crystal; symmetry; case; functional; remark; nearest-neighbor Ti–O distance (3 O atoms) [Å]; k_stretch(Ti–O) for the 3 nearest O atoms [eV/Å²]; 4th shortest Ti–O interatomic distance [Å]; k_stretch(Ti–O) for the 4th nearest O [eV/Å²]; 5th shortest Ti–O interatomic distance [Å]; k_stretch(Ti–O) for the 5th nearest O [eV/Å²]
indium gallium zinc oxide (ZnInGaO4); R3m, No. 160; substitutional Ti on the Zn site, ordered model, charge +2; hybrid DFT (HSE06); its small supercell probably lowers the symmetry; 1.85; 14.2; 1.86; 11.3; 2.34; -1.7